When CdZnO2 (P-4m2) is calculated with HSE06, the calculated VBM–CBM gap is 1.45 eV.
We ran LDA on MgBeSe$_2$ (P3m1) and found that its calculated VBM–CBM gap is 2.62 eV.